First-principles data

r2SCAN+rVV10 gives the short-circuited WSi2/o-Hf0.5Zr0.5O2/WSi2 heterostructure (polar Pca2_1 phase, Si-terminated electrodes, all layers (001)-oriented) (8 cation planes thick, ordered alloy, tetragonal WSi2 strained to fit the film, abrupt single-domain model, polarization counted from cubic fluorite, at the interface that the polarization points toward) (remark: not checked against measurements; the film reconstructed here) a number of contacts per unit area between film Hf and electrode Si atoms of 7.6 per nm², a shortest contact distance between film Hf and electrode Si atoms of 2.71 Å, an average Hf(film)–Si(electrode) bond length of 2.90 Å, a number of contacts per unit area between film Zr and electrode W atoms of 1.9 per nm², a shortest contact distance between film Zr and electrode W atoms of 3.40 Å and an average Zr(film)–W(electrode) bond length of 3.40 Å.